Computed values

Within r2SCAN molecular dynamics, the recoil ejection of GeH from the surface of Si0.5Ge0.5(100), with OH on each dimer's Si and H on its Ge, on alternate sides of the row (kick along the outward normal to the group GeH as a whole, which has 1 Ge-Ge and 2 Ge-Si bonds to the surface and whose Ge lies 2.12 Å below the highest atom, 1.22 nm² cell at 0 K, one trajectory after a recoil of 8.166 eV) is found to have a peak restoring force F_max on GeH of 4.20 eV/Å, a distance risen by the GeH when the restoring force peaks of 1.13 Å, an off-normal flight angle at the point of Ge escape of 31 deg, an in-plane Ek of the Ge recoil as it escapes the surface of 0.21 eV, an Ek(slab) when the Ge gets clear of the surface of 1.15 eV and a largest displacement of any substrate atom when the germanium atom breaks free of the surface of 2.99 Å.